DFT results

crystal & symmetry & method & relative energy vs. the I-43d polymorph [meV per atom] \\
\hline
gamma-Si3N4 & Fd-3m & PET-MAD-S 1.6+D3(BJ) (machine-learned potential) & 46.92 \\